Computed values

3C-SiC, Ni substituting for Si (Ni_Si)
functional: DD-RSH-CAM
nearest-neighbour Ni–C distance, charge state +1: 2.00 Å
displacement of Ni from the lattice site in charge state +1: 0.08 Å
nearest-neighbour Ni–C distance, charge state 0: 1.96 Å
displacement of Ni from the lattice site in charge state 0: 0.04 Å
nearest-neighbour Ni–C distance, charge state -1: 1.98 Å
displacement of Ni from the lattice site in charge state -1: 0.00 Å